First-principles data

According to DFT (PBEsol), Al4P3As in Amm2 (-3% biaxial strain in the (010) plane) (remark: without LO-TO splitting) has an ω<sub>max</sub>(Γ) of 450 cm-1. According to HISS+SOC, ordered Si<sub>0.75</sub>Ge<sub>0.25</sub>S<sub>2</sub> in I-42m, no. 121 (remark: doubtful: it includes the strain energy of another functional's geometry) has a ΔH<sub>mix</sub> relative to GeS<sub>2</sub> (P42/nmc) and SiS<sub>2</sub> (P42/nmc) of -0.865 meV atom⁻¹. According to optB86b-vdW, stannite copper cadmium tin selenide (under uniaxial strain of +4.5% in the [001] direction, other dimensions fixed) has a calculated band gap of 0.00 eV. In the lab, unstrained Cu2CdSnSe4 (tetragonal, I-42m) shows a band gap of 0.96 eV. According to PET-OMat-S (machine-learned potential), In4As3Sb in P3m1 (remark: metallic, and in good metals electrons carry most of the heat; the lattice part leaves out scattering by electrons, so may be too high) has a wavenumber of the lowest-lying optical phonon at the Brillouin zone centre (negative if imaginary) of 24.53 cm-1, an average lattice thermal conductivity at room temperature of 8.365 W m-1 K-1, a lattice thermal conductivity κ<sub>⊥</sub> (normal to c) at room temperature of 8.940 W m-1 K-1, a κ<sub>ph</sub> ∥ c at room temperature of 7.214 W m-1 K-1 and a mean phonon thermal conductivity κ<sub>ph</sub> at room temperature, excluding phonon-isotope scattering of 8.384 W m-1 K-1.